Calculated properties

Compound; Space group; System; Theory; Magnetic ions' share of the states at the poorer edge of the gap by DMFT, taken as 0 if there is no gap or a wide band sets it [%]
Sr₈ScHfV₆O₂₄; Pm-3m; double counting: following, bands: r2scan, kelvin: 600; r²SCAN+DMFT at 600 K; 0.00